IrCrTe [Cmcm, no. 63] (+2.4% [010]/[001] shear strain) was studied in HSE06+D3(BJ), where its DOS within ~0.2 eV of EF equals 0.226 states/eV per atom, its strain-induced change in total energy equals 1.925 meV atom⁻¹ and its τ equals 1.430 GPa.
Hg3CdRh2 [Cmmm, no. 65] was studied in PBEsol, where its DOS within ~0.2 eV of EF equals 0.370 states/eV per atom.
damiaoite (In2Pt) (biaxial ε∥ = -2.4%, (111) plane) was studied in BLYP, where its DOS within ~0.2 eV of EF equals 0.455 states/eV per atom, its average electron speed at the Fermi level equals 9.409 10⁵ m/s, its strain-induced change in total energy equals 8.168 meV atom⁻¹ and its mean in-plane stress σ∥ (positive = tensile) equals -2.314 GPa.
Sn2NbTa2 [P4/mbm, no. 127] was studied in LDA, where its DOS within ~0.2 eV of EF equals 0.636 states/eV per atom.
Within AM05, RhIrRuW [Pmmm, no. 47] is found to have a DOS within ~0.2 eV of EF of 0.488 states/eV per atom and an average electron speed at the Fermi level of 5.514 10⁵ m/s.
Within HSE12, ZrHfSe2Te2 [P2/m] (on the lattice of ZrTiSe2Te2) is found to have a DOS within ~0.2 eV of EF of 0.062 states/eV per atom.
Within r²SCAN+SOC, ZnAuNiY [R3m, no. 160] (biaxially strained by +2.25% in the (0001) plane, cell otherwise fixed) is found to have a DOS within ~0.2 eV of EF of 0.551 states/eV per atom, an average electron speed at the Fermi level of 5.342 10⁵ m/s, a strain-induced change in total energy of 13.65 meV atom⁻¹ and a mean in-plane stress σ∥ (positive = tensile) of 5.020 GPa.
Within LDA, L12 PtNi3 [Pm-3m] is found to have a DOS within ~0.2 eV of EF of 1.696 states/eV per atom, an average electron speed at the Fermi level of 2.502 10⁵ m/s, a degree of spin polarisation around EF of -61.26 % and a largest local magnetic moment (spin contribution) of 0.684 Bohr magnetons.
Within HSE12, AlGa2Ni2 [P-3m1, no. 164] (biaxial ε∥ = +1%, (0001) plane) is found to have a DOS within ~0.2 eV of EF of 0.200 states/eV per atom and a mean in-plane stress σ∥ (positive = tensile) of 2.955 GPa.
B2 RuSi (+1.12% [110]/[001] shear strain) was studied in TM, where its DOS within ~0.2 eV of EF equals 0.113 states/eV per atom, its strain-induced change in total energy equals 0.439 meV atom⁻¹ and its τ equals 1.052 GPa.
BiAg2Ni3 [P-6m2, no. 187] was studied in HISS, where its DOS within ~0.2 eV of EF equals 0.414 states/eV per atom.
Au2MgBa [R-3m, no. 166] was studied in PBEsol, where its DOS within ~0.2 eV of EF equals 0.485 states/eV per atom, its average electron speed at the Fermi level equals 6.028 10⁵ m/s, its shear modulus (VRH average) equals 22.25 GPa, its Young's modulus (Voigt–Reuss–Hill average) equals 57.85 GPa, its elastic stiffness constant C11 equals 91.92 GPa and its elastic stiffness constant C12 equals 41.60 GPa.
InZnCuTi [Pmmm, no. 47] was studied in rSCAN, where its DOS within ~0.2 eV of EF equals 0.765 states/eV per atom and its average electron speed at the Fermi level equals 3.477 10⁵ m/s.
Within vdW-DF-C09, AlCu2BaS4 [I-42m, no. 121] is found to have a DOS within ~0.2 eV of EF of 0.448 states/eV per atom.
Within r2SCAN, Ta3CN2 [P-62m, no. 189] is found to have a DOS within ~0.2 eV of EF of 0.459 states/eV per atom, a direction-averaged ωp of 4.170 eV, an intraband plasma energy for polarisation parallel to the basal plane of 4.691 eV, a c-axis Drude plasma frequency of 2.856 eV, a direction-averaged ρλ of 11.86 10⁻¹⁶ Ω m² and a ρλ figure of merit for basal-plane transport of 9.469 10⁻¹⁶ Ω m².
WHf2VC4 [Pmmm, no. 47] was studied in HSE06, where its DOS within ~0.2 eV of EF equals 0.335 states/eV per atom.
Within optB88-vdW, PdMnHg [P4/nmm, no. 129] (remark: not the ground state) is found to have a DOS within ~0.2 eV of EF of 0.689 states/eV per atom, a degree of spin polarisation around EF of 49.87 % and a largest local magnetic moment (spin contribution) of 2.790 Bohr magnetons.
Within r²SCAN+D3(BJ)-ATM+SOC, Ga3Ru2 [I4/mmm, no. 139] (uniaxially strained by -0.75% along [100]) is found to have a DOS within ~0.2 eV of EF of 0.336 states/eV per atom, a strain-induced change in total energy of 0.588 meV atom⁻¹ and a uniaxial stress (tension positive) of -1.840 GPa.
TiTe2 [P63mc, no. 186] (biaxially strained by +4.5% in the (0001) plane, cell otherwise fixed) was studied in rVV10, where its DOS within ~0.2 eV of EF equals 0.609 states/eV per atom, its strain-induced change in total energy equals 29.77 meV atom⁻¹ and its mean in-plane stress σ∥ (positive = tensile) equals 3.421 GPa.
Mo4CuGa [I422] (on the lattice of Ta4CuGa) was studied in TPSS, where its DOS within ~0.2 eV of EF equals 0.705 states/eV per atom.
L12 AgCu3 [Pm-3m, no. 221] was studied in OFR2, where its DOS within ~0.2 eV of EF equals 0.307 states/eV per atom.
Within HSE12s, Ta2SiP [P4mm, no. 99] (cell parameters taken from W2SiP) is found to have a DOS within ~0.2 eV of EF of 0.350 states/eV per atom and an average electron speed at the Fermi level of 5.301 10⁵ m/s.
Al5MoTi2 [Pmm2, no. 25] was studied in r2SCAN, where its DOS within ~0.2 eV of EF equals 0.532 states/eV per atom.
RuPdCaGe2 [I-4m2, no. 119] was studied in optB86b-vdW, where its DOS within ~0.2 eV of EF equals 0.360 states/eV per atom.